HISS run on I₆Li₂Pd, Na_Li in a sheet, 1 in 8 finished: EA = 5.36 eV